We ran PBEsol on rescaled r²SCAN geometries on a freestanding 0.72-nm-thick (010)-oriented thin film of PtSi (platinum monosilicide) in No. 62 (number of atomic layers N = 4) (remark: this method missed its lab check on elements' work functions) and found that its work function is 4.93 eV.
We ran ωB97X-D3(BJ) on gaseous GeFBr3⁺ (doublet, cation of: tribromofluorogermane) and found that its Ge-F distance is 1.689 Å, its shortest Ge-Br distance (center to ligand) is 2.194 Å, its longest Ge-Br distance (center to ligand) is 2.312 Å, its smallest Br-Ge-Br angle is 78 degrees, its largest Br-Ge-Br angle is 119 degrees and its smallest Br-Ge-F angle is 110 degrees.
We ran r²SCAN-D4//ωB97X-D3(BJ) on the gas-phase dissociative ionization e⁻ + InEtCl → InEt + Cl⁺ + 2 e⁻ (remark: not checked against measurements) and found that its thermochemical threshold energy at 0 K is 16.17 eV.
We ran r²SCAN ΔSCF on a vacancy of Ga next to a vacancy of O in beta-Ga2O3 in C2/m (charge -1, on the Ga site with 4 O at 1.84 to 1.87 Å, the Ga site with 4 O at 1.84 to 1.87 Å, the O site with 3 Ga at 1.84 to 1.94 Å and the Ga site with 4 O at 1.84 to 1.87 Å, atom: Ga with 6 O at 1.88 to 2.19 Å, part of the defect) (remark: such values missed their lab check, which had only other elements) and found that its core-level Ga 2p binding-energy shift (relative to the mean over Ga's sites in the perfect crystal) is -0.91 eV, its initial-state part of the Ga 2p shift (relative to the mean over Ga's sites in the perfect crystal) is -0.92 eV and its final-state (screening) part of the Ga 2p shift (relative to the mean over Ga's sites in the perfect crystal) is 0.01 eV.
When the gas-phase reaction Ti(OMe)4 + H2O → Ti(OH)(OMe)3 + MeOH is calculated with transition-state theory on CCSD(T)//PBE0-D3(BJ) (remark: not checked against measurements; the saddle lies below the separated products; the barrier from the reactants' complex may be much higher), the log10 of the rate per molecule in s⁻¹ under 100 Pa of the co-reactant (200 °C) is 0.6, the log10 of the rate per molecule in s⁻¹ under 100 Pa of the co-reactant (300 °C) is 0.9 and the log10 of the rate per molecule in s⁻¹ under 100 Pa of the co-reactant (400 °C) is 1.2.
We ran detailed balance with unit sticking on r²SCAN+rVV10//rev-vdW-DF2 on TaF5 adsorbed on Si-terminated TaSi2(10-12) (remark: the same calculation in rev-vdW-DF2 missed its lab check on binding energies) and found that its log10 of the desorption rate constant in s⁻¹ (200 °C) is 7.0, its log10 of the desorption rate constant in s⁻¹ (300 °C) is 8.5 and its log10 of the desorption rate constant in s⁻¹ (400 °C) is 9.5.
We ran scalar-relativistic CCSD(T) on an isolated pair of neutral Fe and Se atoms (lowest electronic state found, head-on collision, by centre-of-mass energy) (remark: not checked against measurements) and found that its distance of closest approach (at 1 eV) is 1.682 Å, its distance of closest approach (at 3 eV) is 1.611 Å, its distance of closest approach (at 10 eV) is 1.459 Å, its distance of closest approach (at 30 eV) is 1.255 Å, its distance of closest approach (at 300 eV) is 0.787 Å and its distance of closest approach (at 1000 eV) is 0.558 Å.
We ran r²SCAN on an In atom (bonded to 6 O; 2.66 Å from the defect) at interstitial H (charge -1; as a hydroxyl; nearest metals Ga at 2.4 Å, In at 2.7 Å, In at 2.7 Å, In at 2.8 Å and In at 2.8 Å) in amorphous oxide with a metal composition of In:Ga:Zn = 2:1:1 (remark: not checked against measurements; a learned potential made the glass; metals trap two of the electrons, and in HSE06 such forms are almost never as stable as charge +1; without the cell's charged background, about 0.2 eV higher per unit of positive charge; with the core hole its sign may differ) and found that its initial-state In 1s binding-energy shift (relative to its element's mean in the defect-free film) is -0.39 eV and its initial-state In 1s binding-energy shift (relative to the same atom without the defect) is -0.15 eV.
We ran rev-vdW-DF2 on the reaction Ta(CH3O)3(NH3)* → Ta(CH3OH)(CH3O)2(NH2)* on N-terminated ε-TaN(10-11) (remark: this method missed its lab check; the barrier may be too low, as DFT didn't follow the whole path) and found that its activation barrier from the adsorbed reactant is 1.31 eV.
When [Hg(OH)$_{3}$]- in aqueous media (T-shaped, singlet) is calculated with B3LYP-D4/C-PCM with 12 explicit outer waters, the mean bond length from Hg to hydroxide is 2.243 Å, the mean number of hydrogen bonds donated to the outer waters is 3 and the mean number of hydrogen bonds accepted from the outer waters is 6.5.
We ran LAK on r²SCAN geometries on an In atom (bonded to 6 O at 2.07 to 2.33 Å) in amorphous oxide with a metal composition of In:Ga:Zn = 1:1:2 (quenched, defect-free, sample ID 4) (remark: such values missed their lab check, which had only other elements; a learned potential made the glass) and found that its quadrupole coupling C_Q of ¹¹⁵In is 196 MHz.
When the band of the O-H stretch of OH bonded to Si (2 modes per cell) at the reacting site before the step O-H* + Hf(NEtMe)4 → O-Hf(NEtMe)3* + HNEtMe on OH-terminated amorphous SiO$_{2}$ (4.1 OH nm⁻²) (computational cell 1.5 nm² in area) is calculated with r²SCAN+rVV10 (remark: such values missed their lab check in r2SCAN+rVV10; one small patch, and a learned potential made the glass), the harmonic wavenumber of the band's lowest mode is 3831 cm-1, the harmonic wavenumber of the band's highest mode is 3861 cm-1, the harmonic wavenumber (as seen by a field normal to the surface) is 3859 cm-1 and the harmonic wavenumber (as seen by a field parallel to the surface) is 3835 cm-1.
We ran optB88-vdW//r²SCAN+rVV10 on the reaction HfCl4 → HfCl3* + Cl* at a full inhibitor layer of bis(dimethylamino)dimethylsilane (bound by SiMe2(NMe2)2 + H* → SiC4H12N* + C2H7N; 1.4 per nm²) on Cu$_{2}$O(100) with 5.6 bridging OH per 100 Å² (model for the native oxide on copper) (1.43 nm² of surface per supercell) (remark: not checked against measurements; in the adsorbed product the ligand only bridges to the surface) and found that its reaction energy (from the separated reactants to the adsorbed products) is -1.24 eV.
When substitutional Cd solute on the Ru site at the (0001) growth fault (I1) in Ru (elemental ruthenium) in No. 194 is calculated with r²SCAN (remark: this method missed its lab check; the reference site may not be converged), the change in the fault energy per 1% of sites (estimated for a dilute random solution) is -22.7 mJ/m².
We ran r²SCAN on an O atom (bonded to 4 In; 2.66 Å from the defect) (the higher in shift of 2 such) at an O vacancy holding one H (charge -1; as H on metal; the missing O was bonded to 4 In; nearest metals In at 1.7 Å, In at 1.9 Å, In at 2.2 Å, In at 3.1 Å and In at 3.7 Å) in amorphous oxide with a metal composition of In:Ga:Zn = 10:1:1 (remark: not checked against measurements; a learned potential made the glass; it may ionize in a larger cell; metals trap two of the electrons, and in HSE06 such forms are almost never as stable as charge +1; without the cell's charged background, about 0.2 eV higher per unit of positive charge; with the core hole its sign may differ) and found that its initial-state O 1s binding-energy shift (relative to its element's mean in the defect-free film) is 0.34 eV and its initial-state O 1s binding-energy shift (relative to the same atom without the defect) is -0.18 eV.
We ran ωB97M-V//PBE0-D3(BJ) on the gas-phase reaction WOCl4(NHMe2) → WOCl4 + HNMe2 (remark: this method missed its lab check) and found that its bond dissociation enthalpy at 298 K is 103.9 kJ/mol, its Gibbs energy of reaction at 298 K and 1 bar is 52 kJ/mol, its Gibbs energy of reaction at 500 K and 1 bar is 17 kJ/mol and its Gibbs energy of reaction at 700 K and 1 bar is -17 kJ/mol.
When the reaction Ti(CH3)(NH)Cl3* → Ti(NH)Cl3* + CH3* on N/Ti-terminated TiN(100) is calculated with RPBE//rev-vdW-DF2, the activation barrier from the adsorbed reactant is 1.04 eV.
When Ge_2O≡Ge dangling bond near the Ge(001)/SiO$_{2}$ interface (0.6 Å from interface 1 on the Ge side) is calculated with HISS (remark: one site in one model; shallow levels aren't counted), the stable charge with the Fermi level at the VBM of Ge is 1 e and the stable charge with the Fermi level at the CBM of Ge is -1 e.
When a stack of α-In2Se3-type Ga2Se3 (fourfold side up), α-In2Se3-type Ga2Se3 (fourfold side up) and α-In2Se3-type Ga2Se3 (fourfold side down) (bottom to top) in AcBbA BaCcB CaAbC stacking (bottom-up stacking notation, uppercase anions) is calculated with HSE06-D3(BJ) on r²SCAN+rVV10 geometries (remark: not checked against measurements), the electrostatic potential step (vacuum above minus below) is 1279.5 mV and the out-of-plane 2D polarization (positive upward) is 11.329 pC/m.
When aqueous [Ge(C3H2O4)(OH)3(H2O)]⁻ (octahedral, singlet, ligand bound by 2 carboxyl O; ligand, in any protonation state: malonate) is calculated with ωB97M-V/SMD//B3LYP-D4 with 12 explicit outer waters, the total intrinsic atomic orbital charge on the outer waters is -0.21 e.
When a surface Co atom (bonded to 7 Si, and to In of the adsorbate; 0.5 Å below the adsorbate-free surface's top heavy atom) beside intact adsorbed InCl3 on adsorbate-free (111) surface of CoSi$_{2}$ with Si/Co/Si as its top three atomic layers (at a coverage of 0.91/nm²) is calculated with r²SCAN ΔSCF on r²SCAN+rVV10 geometries (remark: its lab check passed, but had no case like this; at best metastable, as a reacted form is lower), the core-level Co 2p3/2 binding-energy shift (relative to the substrate's own line) is 0.00 eV, the initial-state part of the Co 2p3/2 shift (relative to the substrate's own line) is 0.09 eV and the final-state (screening) part of the Co 2p3/2 shift (relative to the substrate's own line) is -0.09 eV.
When the reaction MoOCl2* → MoCl2* + O* on Si-terminated hexagonal MoSi2(10-11) is calculated with harmonic transition-state theory on rev-vdW-DF2 (remark: this method missed its lab check on barriers), the log10 of the forward rate constant in s⁻¹ (200 °C) is 0.5, the log10 of the forward rate constant in s⁻¹ (300 °C) is 2.7 and the log10 of the forward rate constant in s⁻¹ (400 °C) is 4.3.
When gaseous MoOS⁻ (quartet, anion of: oxosulfidomolybdenum) is calculated with ωB97M-V//ωB97X-D3(BJ) (remark: the doublet is spin-contaminated, so the true gap may differ much), the electronic energy of the doublet relative to the quartet is 0.50 eV.
When a free pair of neutral lithium and technetium atoms (for the lowest-energy unrestricted determinant found) is calculated with scalar-relativistic LDA (remark: unlike r2SCAN's), the net number of unpaired spins (0.1 Å apart) is 0.00, the net number of unpaired spins (0.125 Å apart) is 0.00, the net number of unpaired spins (0.15 Å apart) is 0.00 and the net number of unpaired spins (1.4 Å apart) is 2.